First-principles data

Q: What does DD-r2SCAN give for F on O's site next to Ti on Hf's site in monoclinic HfO2 (P21/c) (on the O site with 3 Hf neighbours at a mean 2.08 Å, net spin 0 μB at charge +1 and 1 μB at charge 0, in a metastable form at charge 0) (remark: such barriers missed their lab check, and real ones can be far lower)?
A: The classical electron-capture energy barrier from the crossing of the configuration-coordinate curves, initial charge +1 is 0.69 eV and the Marcus barrier for electron capture in charge state +1 is 0.70 eV.

Q: What does LAK on r2SCAN geometries give for an O atom (neighbours Ga at 2.08 Å (which has 6 O), In at 2.12 Å (6 O), Ga at 2.19 Å (5 O), In at 2.28 Å (6 O); 3.9 Å from the defect) at interstitial H (charge -1; as H on metal; nearest metals Ga at 1.7 Å, Ga at 1.9 Å, Ga at 2.8 Å, Ga at 2.9 Å and In at 3.3 Å) in amorphous In-Ga-Zn oxide (In:Ga:Zn = 3:2:1) (remark: such values missed their lab check; a learned potential made the glass; usually not the lowest form at this charge)?
A: The ¹⁷O quadrupole coupling constant (C_Q) is -1.73 MHz and the asymmetry ηQ of the quadrupole coupling tensor is 0.81.

Q: What does TASK give for O_i point defect near the interface of a-SiO2 on a-InGaZnO4 (interface 1, depth 5.1 Å (a-InGaZnO4), coordinated by 1 O at charge +2 and by 1 Ga, 1 In, 1 Zn at charge 0) (remark: one site in one model; a metastable level in HSE06; includes a wider rearrangement of the stack; not converged with the cell's size; its depth differs with its charge; the same calculation in HSE06 missed its lab check)?
A: The (+2/+1) charge transition level above the a-InGaZnO4 VBM is 1.42 eV.

Q: What does r2SCAN+rVV10 give for a gain peak (mostly the antisymmetric deformation of CH3 bonded to C; the higher in wavenumber of 2 such) in the infrared difference spectrum (after less before, reacting groups only, field normal to the surface, 20 cm-1 line width) of the step Ru(dmbd)(CO)3 → Ru(dmbd)(CO)2* + CO* (dmbd = 2,3-dimethylbutadiene) on clean Al(111) (1.1 nm² per periodic cell) (remark: such values missed their lab check in r2SCAN+rVV10; the product may have lower forms)?
A: The harmonic vibrational frequency is 1482 1/cm.

Q: What does r2SCAN molecular dynamics give for one impact of a neutral 25 eV F atom on bare (100)-oriented TiN surface (normal incidence, impact parameter 1.08 Å to a topmost N and 1.12 Å to Ti at 0.2 Å below the top, T = 0 K, at maximum force on the projectile) (remark: one trajectory, not a mean)?
A: The force acting on the projectile is 45.1 eV/Å, the projectile–Ti nearest-neighbor distance is 1.30 angstrom, the depth of the projectile relative to the highest host atom (positive below, negative above) is -0.49 angstrom and the projectile kinetic energy Ek is 9.42 eV.

Q: What does ωB97X-D3(BJ) give for gaseous W(CO)5(CNMe)⁻ (doublet, in loosely held pieces, anion of: pentacarbonyl(methyl isocyanide)tungsten)?
A: The W Hirshfeld charge is -0.05 e and the Hirshfeld spin population ρ_spin(W) is 0.35.

Task: estimate the GGA-PBEsol result for the band of the Al-O stretch of OH bonded to Al (mixed with the skeletal bend at Ga bonded to five O; the lower in wavenumber of 2 such; one mode per cell) at the reacting site after the step O-AlMe(OiPr)* + H2O → O-Al(OH)(OiPr)* + CH4 (earlier: AlMe2(OiPr) monomer binds at O-H and loses Me as CH4) on amorphous InGaZnO4 with 6.9 OH/nm² (1.2 nm² per periodic cell) (remark: one small patch, and a learned potential made the glass; the product may have lower forms).
Answer: avg. bond length (stretching bonds) 1.713 angstrom

Task: estimate the HSE06+D3(BJ)//r2SCAN+rVV10 result for one adsorbed tin atom on a dimerized Si(100)-(2×1) surface whose dimer atoms each carry a single hydrogen atom (unreacted with the surface) (remark: the same calculation in r2SCAN+rVV10 missed its lab check; the intact adatom is only metastable).
Answer: binding energy relative to the free atom (positive = bound) 1.20 eV

Q: What does RPBE//rev-vdW-DF2 give for the TaN(10-11) surface reaction Ta(CH3O)5(NH3)* → Ta(CH3O)5(NH2)* + H* (ε phase, N-terminated slab) (remark: the barrier may be too low, as DFT didn't follow the whole path)?
A: The activation energy (Ea) relative to the adsorbed reactant state is 1.11 eV.

Task: estimate the r2SCAN-D4/SMD//B3LYP-D4 result for germanium-silicon bond oxidation by an aqueous etchant of H2O2 plus NH3 in the GeH(OH)2-SiH3 cluster used to model SiGe (3 extra explicit H2O, preassociated etchant at 1 mol/L, multistep oxidation) (remark: this method missed its lab check).
Answer: Gibbs free energy of the reactant complex relative to the separated reactants at 25 °C 11.5 kJ/mol, ΔG at 25 °C from the separated reactants to the first transition state (Si–O bond formation with hydrogen transfer) 39.0 kJ/mol, free energy ΔG_int at 25 °C of the reaction intermediate prior to bond scission relative to the free reactants 31.3 kJ/mol, Gibbs energy of the second transition state relative to the separated reactants (Ge-O forms, Ge-Si breaks, O-O breaks and 2 H transfers, 25 °C) 20.8 kJ/mol and product-complex free energy at 25 °C, referenced to the free reactants -437.9 kJ/mol

Q: What does HSE give for tantalum at an interstitial site in 4H-SiC (4H polytype, charge +2, spin 1/2, about Cs symmetry, nucleus: Ta with 6 C at 2.03 to 2.50 Å and 5 Si at 2.26 to 2.51 Å, part of the defect and with the most spin)?
A: The net spin within the atom's Voronoi cell is 0.388 electrons, the s-projected spin magnetization within the atom's PAW sphere is 0.061 electrons, the integrated d spin density inside the atomic PAW sphere is 0.399 electrons and the f-orbital spin population in the atom's PAW sphere is 0.002 electrons.

Task: estimate the B3LYP-D4/C-PCM result for the third transition state in the aqueous cleavage of the Si-N bond of Si(NH2)F2-NHSiH3 (a cluster model of silicon nitride) by HF2⁻ with NH4⁺ (3 further explicit waters, etchant at 1 mol/L, its parts already together, associative path; at this point: Si-O forms).
Answer: unsigned wavenumber of the imaginary mode 81 1/cm

Q: What does r2SCAN with HSE06 band edges give for boron at an interstitial site in InAl3As4 (P-43m) (ordered alloy) (remark: a lower state may be missing; a charge may not be stable)?
A: The (+1/0) thermodynamic transition level above the valence band edge is 1.43 eV, the (+1/0) thermodynamic transition level below the conduction band edge is 0.72 eV, the (0/-1) thermodynamic transition level above the valence band edge is 1.52 eV and the (0/-1) thermodynamic transition level below the conduction band edge is 0.63 eV.

Q: What does LAK on r2SCAN geometries give for an O atom (bonded to 1 In, 1 Ga and 2 Zn; 2.86 Å from the defect) at an O vacancy holding two H (charge +2; as one H on metal and a hydroxyl; the missing O was bonded to 3 In and 1 Zn; nearest metals In at 2.1 Å, In at 2.3 Å, Zn at 2.3 Å, In at 2.6 Å and Ga at 3.3 Å) in amorphous In-Ga-Zn-O (In:Ga:Zn = 4:1:1) (remark: such values missed their lab check; a learned potential made the glass)?
A: The ¹⁷O quadrupole coupling constant (C_Q) is 3.89 MHz.

Q: What does r2SCAN+rVV10//rev-vdW-DF2 give for AlH(CH3)2 adsorbed on Al/Sc-terminated Al3Sc(111) precovered with 2.5 Me-amd per nm² (2.03 nm² cell, Me-amd: N,N'-dimethylacetamidinate) (remark: the same calculation in rev-vdW-DF2 missed its lab check on clean surfaces; an adsorbed state may be short-lived; the clean surface's cell may differ in width)?
A: The change in adsorption energy relative to the clean surface (positive = weaker binding) is -0.09 eV.

Q: What does r2SCAN on HSE06 geometries give for a pair made of an indium substitutional on gallium and a manganese substitutional on gallium in wurtzite GaN (charge +2, spin 1, about C1 symmetry, nucleus: N with 1 Mn at 1.82 Å and 3 Ga at 2.04 Å, 1.82 Å from the atom with the most spin, mean of 2 alike)?
A: The ¹⁴N quadrupole coupling constant e²qQ/h is 0.99 MHz and the net spin within the atom's Voronoi cell is -0.015 electrons.